First-principles data

Formula & Symmetry & Case & Functional & Remark & Result & experiment \\
\hline
Mg3Ir2Ag & - & (110) film, about 11 Å thick (on the ordered crystal's own axes), with Pd for the outermost Ag & r²SCAN & - & work function 4.34 eV & - \\
orthorhombic YLaO$_{3}$ & - & - & r²SCAN & - & calculated widest gap near the Fermi level 4.970 eV; calculated gap between filled and empty levels 4.970 eV & - \\
La2Au4Ga3Si & C222 & Cu substituting for Au (site 1 of 3), 1 in 12 & r2SCAN+D4+SOC & - & density of states within about 0.4 eV of the Fermi level 0.461 states/eV per atom & - \\
Au3ZnSn3 & R-3 & - & r²SCAN & - & density of states within about 0.4 eV of the Fermi level 0.365 states/eV per atom & - \\
Al$_{3}$In$_{3}$P$_{4}$Sb$_{2}$ & P1 & neutral phosphorus vacancy (site 2 of 4), 24-atom cell, from the pure elements & r²SCAN & - & formation energy 3.48 eV & - \\
AuPd$_{2}$Te$_{6}$ & P-31m & - & LDA & - & density of states within about 0.4 eV of the Fermi level 0.535 states/eV per atom & - \\
La2AgAu3Sn4 & P-4m2 & neutral Au-on-La antisite, 30-atom cell, from the pure elements & SevenNet-0 (machine-learned potential) & - & formation energy 3.15 eV & - \\
Fe3Nb3SO11 & P1 & close pair & PBEsol+DMFT & not the ground state & largest lasting moment of a d shell in the paramagnet 4.758 μB; largest instantaneous moment of a d shell 4.781 μB & - \\
Al$_{2}$ZnAu$_{2}$La & P-3m1 & - & r²SCAN & - & density of states within about 0.2 eV of the Fermi level 0.466 states/eV per atom & - \\
RuIr2NiAl4 & P4mm & Cu substituting for Ir (14-fold site), 1 in 8 & r²SCAN & - & density of states within about 0.4 eV of the Fermi level 0.294 states/eV per atom & - \\
VCr$_{4}$Te$_{8}$ & P-3m1 & titanium dopant on a chromium site (8-fold site), 1 in 8 & HSE & - & density of states within about 0.4 eV of the Fermi level 0.237 states/eV per atom; spin polarisation near the Fermi level 47.86 %; net spin moment of the cell 24.7 μB; largest spin moment on one atom 3.638 μB & - \\
SnSb$_{3}$Te$_{6}$ & - & iodine dopant on a tellurium site (site 3 of 6) in a sheet, 1 in 12 & vdW-DF-cx & doubtful & density of states within about 0.4 eV of the Fermi level 0.349 states/eV per atom & - \\
Rh$_{2}$BaSb(10-10) surface & R-3m & 6.5 Å film & EV93 & doubtful & density of states within about 0.2 eV of the Fermi level 0.967 states/eV per atom & - \\
GeHfO$_{3}$(11-20) surface & R3m & 8.6 Å film & HSE & - & calculated band gap 4.09 eV & - \\
AlCuF$_{6}$ & R-3 & neutral copper vacancy, 32-atom cell & PBEsol+SOC & - & calculated widest gap near the Fermi level 0.669 eV; calculated gap between filled and empty levels 0.000 eV & - \\
ZnTi$_{5}$Sb$_{2}$ & I4/mcm & - & OFR2 & - & density of states within about 0.4 eV of the Fermi level 0.973 states/eV per atom & - \\
Mo$_{4}$W$_{2}$C$_{5}$Si & P3m1 & antimony dopant on a silicon site, 1 in 4 & r²SCAN & - & lattice constant a 2.940 Å; lattice constant c 17.99 Å; mean distance from the doped site to its 6 nearest neighbours 2.643 Å; change in volume per atom 1.349 % & - \\
ScS & P63/mmc & - & PET-OMat-S (machine-learned potential) & - & formation energy -1.83 eV/atom & ScS (NaCl type, Fm-3m): formation enthalpy -413 kJ/mol (298 K) \\
NaLiSeO4 & I-4 & (100) surface, 5.3 Å film & r²SCAN & - & surface energy 0.26 J/m2 & - \\
In$_{4}$AuCu$_{3}$Zr$_{4}$ & P-43m & - & HLE17 & - & calculated band gap 0.00 eV & - \\
ZnCaAsCl & - & selenium dopant on a chlorine site in a sheet, 1 in 8 & LDA & doubtful & work function 5.51 eV & - \\
TaWSe3Te & P3m1 & neutral Te-on-W antisite (next to 6 Se), 36-atom cell, from the pure elements & LDA & doubtful: it includes the strain energy of another functional's geometry & formation energy 3.27 eV & - \\
Mo$_{2}$P$_{3}$As(010) surface & Cm & 7.9 Å film & r²SCAN & - & work function 4.34 eV & - \\
TlKCl$_{4}$(001) surface & I4$_{1}$/a & 11.3 Å film & HSE12s & - & calculated band gap 4.18 eV & - \\